We ran MACE-MPA-0 (machine-learned potential) on cubic CuRuFeAl (F$\bar{4}$3m, cubic) and found that its ΔE$_f$ is -0.1 eV atom⁻¹.
We ran MACE-MPA-0+D3(BJ) (machine-learned potential) on monoclinic Ba$_3$Sr$_2$PbO$_6$ (C2, monoclinic) and found that its ΔE$_f$ is -2.6 eV atom⁻¹.
When tetragonal CrNi$_6$Pb (P4/mmm, tetragonal) is calculated with AM05 (remark: doubtful: it includes the strain energy of another functional's geometry), the ΔE$_f$ is 0.1 eV atom⁻¹.
When tetragonal FePt$_6$In (P4/mmm, tetragonal) is calculated with r²SCAN, the ΔE$_f$ is -0.4 eV atom⁻¹.
When trigonal VSnS$_3$Se (P3m1, trigonal) is calculated with LDA (remark: doubtful: it includes the strain energy of another functional's geometry), the ΔE$_f$ is -0.4 eV atom⁻¹.
When Pt4SiGe3 (Pmm2) is calculated with PET-MAD-S 1.6 (machine-learned potential), the ΔE$_f$ is 0.4 eV atom⁻¹.
We ran LDA on tetragonal W$_3$CrO$_{12}$ (I4mm, tetragonal) and found that its ΔE$_f$ is -2.3 eV atom⁻¹.
We ran LDA on tetragonal Pt$_8$Al (I4/mmm, tetragonal) and found that its ΔE$_f$ is -0.3 eV atom⁻¹.
We ran optB88-vdW on Au3Sn4 (R-3m) and found that its ΔE$_f$ is 0.0 eV atom⁻¹.
When TaNbV2Se6 (R3) is calculated with r²SCAN (remark: doubtful: it includes the strain energy of another functional's geometry), the ΔE$_f$ is -0.9 eV atom⁻¹.
When CrAu2 (Pnma) is calculated with HSE (remark: not the ground state), the ΔE$_f$ is -0.1 eV atom⁻¹.
We ran HSE on monoclinic ordered Sn$_{0.5}$Si$_{3.5}$C (Cm, monoclinic) (remark: doubtful: it includes the strain energy of another functional's geometry) and found that its ΔE$_f$ is 0.3 eV atom⁻¹.
We ran PET-OMat-S (machine-learned potential) on orthorhombic SrLi$_2$Ag (Cmcm, orthorhombic) and found that its ΔE$_f$ is -0.2 eV atom⁻¹.
We ran LAK on hexagonal ZrWN$_2$ (P$\bar{6}$, hexagonal) (remark: doubtful: it includes the strain energy of another functional's geometry) and found that its ΔE$_f$ is -1.0 eV atom⁻¹.
When tetragonal Y$_2$MgAl (P4/mmm, tetragonal) is calculated with HSE (remark: doubtful: it includes the strain energy of another functional's geometry), the ΔE$_f$ is -0.4 eV atom⁻¹.
When orthorhombic Ge$_3$InO (Cmcm, orthorhombic) is calculated with MACE-MPA-0 (machine-learned potential), the ΔE$_f$ is -0.2 eV atom⁻¹.
We ran vdW-DF-cx on Nb2Ir3Zn (P4/mmm) (remark: doubtful: it includes the strain energy of another functional's geometry) and found that its ΔE$_f$ is -0.5 eV atom⁻¹.
When hexagonal NbPtIn (P$\bar{6}$2m, hexagonal) is calculated with r²SCAN (remark: doubtful: it includes the strain energy of another functional's geometry), the ΔE$_f$ is -0.4 eV atom⁻¹.
We ran GGA-PBEsol on monoclinic ordered MoZr$_{0.5}$Ti$_{0.5}$Si$_2$ (Pm, monoclinic) and found that its ΔE$_f$ is -0.6 eV atom⁻¹.
We ran PET-OMat-S (machine-learned potential) on full-Heusler MnPd$_2$Sb and found that its ΔE$_f$ is -0.3 eV atom⁻¹.
When rhombohedral Ag$_3$InSnBi (R3, rhombohedral) is calculated with GGA-PBEsol, the ΔE$_f$ is 0.0 eV atom⁻¹.
When tetragonal V$_2$CrFe$_9$ (P4/mmm, tetragonal) is calculated with MACE-MPA-0 (machine-learned potential), the ΔE$_f$ is 0.0 eV atom⁻¹.
When orthorhombic ordered SrSn$_{0.75}$Si$_{0.25}$ (Pmm2, orthorhombic) is calculated with optPBE-vdW, the ΔE$_f$ is -0.6 eV atom⁻¹.
We ran PET-MAD-S 1.6 (machine-learned potential) on tetragonal LiAg$_2$BiSe$_4$ (I$\bar{4}$, tetragonal) and found that its ΔE$_f$ is -0.3 eV atom⁻¹.